[ωB97M-V//r²SCAN+rVV10] SiH(NMe2)3 adsorbed on fluorinated monoclinic ZrO2(-111), with 18.0 F per nm², molecular adsorption, coverage 0.75 nm⁻² (remark: not checked against measurements; the surface is metastable, as it has a lower form): adsorption energy E_ads (negative = exothermic) = -0.96 eV
[r²SCAN-D4//PBE0-D3(BJ)] gas-phase reaction BiH2(NHtBu) → BiH + tBuNH2 (remark: not checked against measurements; the products need a change of spin): H_TS − H_reactants at 298 K, single step = 129.8 kJ mol⁻¹
[r²SCAN] Rh in Fm-3m, in tension along [210], other stresses relaxed (remark: not checked against measurements): engineering tensile strain at peak stress = 10 %
[RPBE] Nb in Im-3m, Cd on Nb's site (remark: the same calculation in PBEsol missed its lab check): defect relaxation volume = 2.6 Å³, formation energy sensitivity to equibiaxial tensile strain in the (110) plane, ∂E_form/∂ε = -14 meV/%, strain derivative of the defect formation energy under uniaxial tension along [100] = -8 meV/%
[PBEsol] Rh2Ge in Pnma, r2SCAN cell and atomic positions, with c > a > b: ballistic conductance per unit area across the (111) plane = 0.515 ×10¹⁵ S/m²
[rev-vdW-DF2] loss of one F atom from adsorbed MoOF3 to the Mo(321) surface, leaving MoOF2* and F*: Mo–F distance in the transition state, breaking bond = 2.43 Å, transition-state imaginary-mode wavenumber with immobile slab atoms, sign dropped = 123 cm^-1, net QTAIM charge on the adsorbate in the transition state = -2.00 e, ZPE(TS) − ZPE(reactant state) = -0.02 eV
[r²SCAN+rVV10//rev-vdW-DF2] Al3Ta(1 1 0) in I4/mmm, outer planes as cut: Al2/AlTa/Al2/AlTa at depths of 0.0/1.4/2.7/4.1 Å, axes: 3.8 × 3.8 × 8.6 Å (remark: not checked against measurements): vacuum work function = 4.0 eV; vs observed: Al3Ta (phase not stated): work function 3 eV (1500 K, approximate)
[ωB97M-V//ωB97X-D3(BJ)] electron-impact polar dissociation of WH gas to H⁻ + W⁺ (remark: not checked against measurements; includes a large, rough spin-orbit shift): 0 K thermochemical limit for the reaction = 9.68 eV
[r²SCAN] NiSi in Pnma, chlorine in an interstitial position, Cl pushes one Si aside and takes its lattice position, Cl2 atmosphere at 1 bar, barring compound formation (remark: not checked against measurements; the small cell strains the interstitial, raising its energy): log₁₀ solubility of Cl (Cl/host atomic ratio) at 100 °C = -67.8, log₁₀ solubility of Cl (Cl/host atomic ratio) at 400 °C = -39.6, log₁₀ solubility of Cl (Cl/host atomic ratio) at 800 °C = -26.4
[r²SCAN+rVV10] Si on the Al site at the 180° domain boundary on the (10-10) plane in wurtzite AlN, zigzag IDB* under -2% biaxial strain normal to the polar axis, one defect in charge state +1 per 92 Å² of boundary (remark: not checked against measurements; uncorrected for its images' field, which can attract the wall): defect–domain-wall binding energy (positive = attractive) = 0.111 eV, absolute energy difference between the two domains = 0.000 eV
[ωB97X-D3(BJ)] gaseous TaO2I⁺, doublet, cation of: iododioxotantalum: maximum Hirshfeld spin population on a single O atom = 0.16, Hirshfeld spin density on I = 0.87
[HSE06 on r²SCAN geometries] amorphous InGaZnO4 (a-InGaZnO4), O atom (bonded to 2 Ga and 3 Zn; to 2 Ga and 2 Zn without the defect; 3.16 Å from the defect) at an O vacancy holding one H (charge -1; as H on metal; the missing O was bonded to 1 In and 3 Zn; nearest metals In at 1.4 Å, Zn at 2.2 Å, Zn at 2.4 Å, Zn at 3.0 Å and In at 3.2 Å) (remark: such values missed their lab check; a learned potential made the glass; metals trap two of the electrons, and in HSE06 such forms are almost never as stable as charge +1; includes a lasting rearrangement of the glass): C_Q(¹⁷O) = -2.19 MHz